| Crystal | Space group | Theory | Result |
|---|---|---|---|
| MgCa4Ba | P4/mmm, no. 123 | r2SCAN | volume per atom 42.9 Å3/atom |
| TiLiRb2Br6 | C2/m, no. 12 | r²SCAN+U+rVV10 | effective hole mass 3° away from the [101] direction 2.7 m_e; hole effective mass mh* at 27° from [001] 2.9 m_e; hole effective mass along b 11 m_e |